Calculated properties

Calculations on the (001) surface of Ni3Al4 in C2/m (13.7 Å film) with PBE yield a work function of 4.40 eV.

With RPBE, we obtain for neutral v<sub>Si</sub> (site 1 of 4) in silicon in P-1, triclinic (32-atom cell, from the pure elements) (remark: doubtful: it includes the strain energy of another functional's geometry) a formation energy of 2.54 eV.

With PBEsol, we obtain for Hf4NbC5 in I4/mmm a calculated band gap of 0.00 eV.

Calculations on W2MoSi5Ge in P1 with PBEsol (remark: doubtful: it includes the strain energy of another functional's geometry) yield an energy of mixing from W2MoSi6 and W2MoGe6 in the C222 structure of 15.60 meV/atom.

Calculations on the (11-20) surface of B2NP in R3m (8.7 Å film) with HSE06@PBE yield a calculated smallest direct gap of 1.864 eV.

Calculations on MoWP3As in Cm with PET-OMAD-S (machine-learned potential) yield a bulk modulus of 174 GPa.

Calculations on Ga<sub>5</sub>P<sub>3</sub>As<sub>2</sub> (100) in I-4m2, tetragonal (5.9 Å film) with PBE+D4 yield an ionization potential of 5.24 eV.

Calculations on the (001) surface of FeSi-type RuSi in P213 (4.7 Å film) with PBE yield a work function of 4.58 eV.